First-principles data

When Al3Y [P63/mmc] (0.2 at.% excess Y) is calculated with PBEsol + dilute-defect thermodynamics (remark: the same calculation in r2SCAN missed its lab check on diffusion in compounds; a lower path may exist), the effective activation energy for Y-vacancy-mediated diffusion in the basal plane at 300 °C (formation + migration) is 7.20 eV, the effective activation energy for divacancy-mediated diffusion in the basal plane at 300 °C (formation + migration) is 6.97 eV and the basal-plane apparent activation energy for diffusion by the Y interstitial mechanism at 300 °C, formation plus migration is 4.45 eV.